First-principles data

MgNi₂O₄ (#88), Ag_Mg defect, site fraction 1/4 / LDA / net spin moment of the cell 6.951 μB / largest spin moment on one atom 0.663 μB
Ta₂NiS₅ (#63), La_Ta defect, 25% La doping / RPBE (remark: doubtful) / net spin moment of the cell 0.207 μB / largest spin moment on one atom 0.077 μB
KCl (#71), neutral V_Cl defect, -1% biaxial strain in the (110) plane, 32-atom supercell / PBEsol / net spin moment of the cell 1 μB / largest spin moment on one atom 0.016 μB
InAl3N4 (P3m1), neutral N vacancy (site 1 of 4), 32-atom cell / PBE+D3(BJ) (remark: doubtful) / net spin moment of the cell 0.190 μB / largest spin moment on one atom 0.032 μB
cubic perovskite RbMnF₃, Fe_Mn defect, site fraction 1/8 / LDA+U / net spin moment of the cell 1 μB / largest spin moment on one atom 4.659 μB
α-SnSe (Pnma), Al substituting for Sn, 12.5% Al / LDA / net spin moment of the cell 1 μB / largest spin moment on one atom 0.538 μB
Zr₃Ge₃N₈ (#166), neutral V_Zr defect (6-fold site), 28-site supercell / PBEsol (remark: doubtful: the moment doesn't fit the electron count, so bands are partly filled on this k-mesh) / net spin moment of the cell 3.814 μB / largest spin moment on one atom 0.320 μB
Li₁₂WMoN₈ (#115), neutral V_Li defect (site 1 of 4), 44-site supercell / WC / net spin moment of the cell 0.916 μB / largest spin moment on one atom 0.148 μB
beta-Si3N4 (P63/m), C substituting for N (site 2 of 2), 1 in 16 / SCAN / net spin moment of the cell 1 μB / largest spin moment on one atom 0.394 μB
Al₄P₃Sb (#38), neutral V_P defect (site 1 of 2), 32-site supercell / r2SCAN (remark: doubtful: the moment doesn't fit the electron count, so bands are partly filled on this k-mesh) / net spin moment of the cell 0.848 μB / largest spin moment on one atom 0.062 μB
InGa₂Al₃N₆ (#8), neutral V_Al defect (site 2 of 3), 36-site supercell / LDA / net spin moment of the cell 2.952 μB / largest spin moment on one atom 0.684 μB
CuInSe₂ (#156), neutral Cu_In defect, 36-site supercell / PBE (remark: doubtful) / net spin moment of the cell 0.379 μB / largest spin moment on one atom 0.030 μB